Computed values

With DFT-r2SCAN, we obtain for a C vacancy near the SiO2/4H-SiC interface, with SiO2 on both polar faces (SiO2 on silicon-face (0001) 4H-SiC, site in the SiC 6.4 Å away from interface 1, with 4 nearest-neighbour Si) (remark: one site in one model; the same calculation in HSE06 missed its lab check) a trap energy E_T − E_V for the +2/+1 transition, with E_V of 4H-SiC of 1.12 eV, a trap energy E_T − E_V for the +1/0 transition, with E_V of 4H-SiC of 1.34 eV, a trap energy E_T − E_V for the 0/-1 transition, with E_V of 4H-SiC of 2.22 eV and a trap energy E_T − E_V for the -1/-2 transition, with E_V of 4H-SiC of 2.35 eV.